Simulation summary

Compound  System  Method  Remark  Zero-point correction to ΔE_rxn, from the separated reactants to the product [eV]
clean Si(001)-2x1  reaction SnH4(g) → SnH3* + H* (dissociative adsorption) at neighbouring atoms of two dimers in one row (bare Si and bare Si), 2.36 nm² supercell  r²SCAN+rVV10  a state with two lone dangling bonds may have a lower, spin-polarized form  0.07